Calculated properties

With isotropic Eliashberg theory in r2SCAN, we obtain for Ho3N2Se (P63/mmc) a superconducting temperature by isotropic Eliashberg theory of 0.0 K.
Calculations on the (213) surface of Ti4WIr3 (I4/mmm) with DFT-r2SCAN yield a surface energy of 2.71 J/m².
Calculations on defect chalcopyrite Al2HgS4 with DFT-r2SCAN yield a density of 4.00 g/cm³, an energy above competing phases of -32 meV/atom and a cohesive energy of 3.76 eV/atom. Measurements on Al2HgS4 (I-4) find a density of 4 g/cm³.
With DFT-r2SCAN, we obtain for monoclinic Ga3Se2S2 (C2/m) a volume of 19.8 Å³ per atom.
With DFT-r2SCAN, we obtain for tetragonal ordered Mg0.25Cd0.5Zn0.25Te (I-4) a lattice thermal conductivity in its best direction at 300 K by the Boltzmann equation in r2SCAN of 5.13 W/(m K) and a rise in the lattice thermal conductivity in r2SCAN at 300 K with one isotope of each element of 1.6 %.
Calculations on monoclinic Y6Se2S (P2_1/c) with DFT-r2SCAN yield a net magnetic moment of 0.00 μB per atom.
With DFT-r2SCAN, we obtain for tetragonal GaZn3Li4 (P-4m2) a formation energy of -0.27 eV per atom.
With DFT-r2SCAN, we obtain for orthorhombic ReTaHf (Imma) a net magnetic moment of 0.00 μB per atom.
With DFT-r2SCAN, we obtain for tetragonal InZnTi2 (P4/mmm) a net magnetic moment of 0.00 μB per atom.
Calculations on monoclinic CaSr2SbO6 (P2_1/c) (element: O) with DFT-r2SCAN yield a mean screening shift of O 1s of 0.30 eV.
Calculations on tetragonal WTa4(210) surface (I4/m) with DFT-PBEsol yield a surface energy of 2.88 J/m².
Calculations on tetragonal GaHf4Ge (P4/mcc) with DFT-r2SCAN yield a density of 12.22 g/cm³, an energy above competing phases of 10 meV/atom, a cohesive energy of 5.96 eV/atom and a states at Fermi level of 0.58 per eV per atom.